Calculated properties

- Al (Fm-3m, #225), randomly placed W atoms on Al sites, N_defects/N_sites = 12.0/100: PBEsol d_min(W–W) 2.61 Å, closest W···Al contact 2.65 Å, d_min(Al–Al) 2.64 Å
- NiAl (Pm-3m, #221), randomly placed W atoms on Al sites, defect-to-lattice-site ratio 11.8:100, corresponding to 24% of the aluminum positions: PBEsol d_min(W–W) 2.50 Å, closest W···Al contact 2.77 Å, closest W···Ni contact 2.33 Å, d_min(Al–Al) 2.72 Å, closest Al···Ni contact 2.30 Å, d_min(Ni–Ni) 2.55 Å